First-principles data

decomposition of surface-bound SiBrCH3 to surface-bound CH3 and SiBr on silicon-terminated TaSi2(10-12) by rev-vdW-DF2 (remark: a lower path, on which other bonds change too, may exist) → C-Si bond length in the transition state (breaking bond) 2.31 Å, transition-state imaginary-mode wavenumber with immobile slab atoms, sign dropped 282 cm⁻¹, Bader charge on the adsorbate in the transition state (net) -0.52 e, ZPE correction to the forward barrier -0.05 eV
surface reaction cyclo[C(CH2CH3)(SiI)CHCHCHCH](ads) → EtCp(ads) + SiI(ads) on CoSi2(111) with Si termination by rev-vdW-DF2 → C-Si bond length in the transition state (breaking bond) 2.43 Å, transition-state imaginary-mode wavenumber with immobile slab atoms, sign dropped 185 cm⁻¹, Bader charge on the adsorbate in the transition state (net) -0.26 e, ZPE correction to the forward barrier -0.03 eV